a-InGaZnO4 (low density, 5.24 g/cc), O atom (bonded to 1 In and 2 Ga; 3.29 Å from the defect) at an O vacancy (charge +2; the missing O was bonded to 2 Ga and 1 Zn; nearest metals Ga at 2.3 Å, Ga at 2.8 Å, Zn at 3.4 Å and In at 4.0 Å) by r²SCAN (remark: not checked against measurements; a learned potential made the glass; without the cell's charged background, about 0.2 eV higher per unit of positive charge; with the core hole its sign may differ) => initial-state O 1s core-level shift (CLS) from the mean O binding energy in the defect-free film 0.48 eV, initial-state chemical shift of the O 1s XPS binding energy from the same atom's defect-free value 0.53 eV